We ran r2SCAN meta-GGA on ordered GaP0.5Sb0.5 [Pmc21] and found that its mean atomic volume is 24.2 Å3/atom.

When BaIrRhB2 [F222] is calculated with optB88-vdW, the mean atomic volume is 17.6 Å3/atom.

We ran HISS on Al1 La1 Se2 [Pmn21] and found that its mean atomic volume is 24.3 Å3/atom.

When Al1 Hf2 Rh6 Sc3 [Immm] is calculated with r2SCAN meta-GGA, the mean atomic volume is 16.3 Å3/atom.

When TiZr2 [I4/mmm] is calculated with DFT (PBEsol) (remark: doubtful: it relaxed to a cell whose proportions differ from the given one's by over 8%), the mean atomic volume is 20.4 Å3/atom.

When La2Au3Si [Pmm2] is calculated with PET-OMAD-S (machine-learned potential) (remark: doubtful: it relaxed to a cell whose proportions differ from the given one's by over 8%), the mean atomic volume is 22.8 Å3/atom.

We ran HSE06 hybrid DFT on LiPd5As [P4/mmm] and found that its mean atomic volume is 15.4 Å3/atom.

We ran DFT (PBEsol) on ordered Mg0.5Cd0.5Sc [P4/mmm] and found that its mean atomic volume is 21.6 Å3/atom.

We ran rVV10 on 1T-HfSe2 [P-3m1] and found that its mean atomic volume is 25.8 Å3/atom.

We ran HSE03+SOC on Ag1 Cu1 Pt1 Zn1 [P4mm] and found that its mean atomic volume is 14.6 Å3/atom.

We ran PET-OMat-S (machine-learned potential) on F6 In1 Ni1 [R-3] (-1.5% uniaxial strain along [0001]) and found that its mean atomic volume is 13.7 Å3/atom.

When Br6 Mn1 Pt1 [R-3] is calculated with DFT (PBEsol), the mean atomic volume is 25.0 Å3/atom.

We ran N12 on Al3 B2 In1 P6 [P3m1] and found that its mean atomic volume is 17.6 Å3/atom.

We ran BLYP on Ca2Sc2O5 [P4/mmm] and found that its mean atomic volume is 14.2 Å3/atom.

We ran vdW-DF-C09 on Hg4 S2 Se1 Te1 [I-42m] and found that its mean atomic volume is 28.8 Å3/atom.

When Br6 Cs2 Se1 [Fm-3m] is calculated with PET-OMat-S (machine-learned potential), the mean atomic volume is 38.7 Å3/atom.